Q: What does r2SCAN on r2SCAN+rVV10 geometries give for a free-standing ZrO<sub>2</sub> slab (parent phase: polar orthorhombic Pca21, orientation: (111), cation layers: 5) (polar axis c, with 4 H2O taken up on each face per 46 Å² cell) (remark: not checked against measurements; includes the effect of the field from its faces' net charge)?
A: The slab energy in excess of the bulk crystal and free H<sub>2</sub>O at 0 K, divided by the total area of both surfaces is -0.221 J/m² and the E<sub>form</sub> from bulk monoclinic P21/c and free molecular H<sub>2</sub>O at 0 K is -13.2 meV per cation.

Q: What does one-shot HSE06 on r2SCAN+rVV10 orbitals and geometries give for a free-standing (111) film of 5 cation layers cut from polar orthorhombic (Pca21) HfO2 (polar axis c, with 1 × (O replaced by 2 Cl) on each face per 45 Å² cell) (remark: not checked against measurements; includes the effect of the field from its faces' net charge)?
A: The slab excess energy over the bulk crystal and isolated HCl and H<sub>2</sub>O at 0 K, divided by the combined area of both faces is 0.784 J/m², the energy with respect to the bulk monoclinic (P21/c) phase and isolated HCl and H<sub>2</sub>O molecules at 0 K is 291.6 meV per cation and the substitution energy per O replaced with 2 Cl, relative to the clean slab, with HCl as reactant and H<sub>2</sub>O as by-product (negative if exothermic) is -1.606 eV.

Task: estimate the r2SCAN+rVV10 result for a free-standing Hf<sub>0.5</sub>Zr<sub>0.5</sub>O<sub>2</sub> slab (parent phase: polar orthorhombic Pca21, orientation: (111), cation layers: 5) (polar axis c, Hf and Zr in alternate planes, at -3% biaxial strain, bare, faces named by its polarization as cut) (remark: not checked against measurements; the film left that phase as it relaxed, and what it became depends on the search).
Answer: surface excess energy per unit area, averaged over both sides and referenced to the equally strained crystal 1.346 J/m², excess energy over the strain-free bulk monoclinic polymorph (P21/c) 479.9 meV per cation and vacuum level difference between the polar faces (positive minus negative) 0.37 eV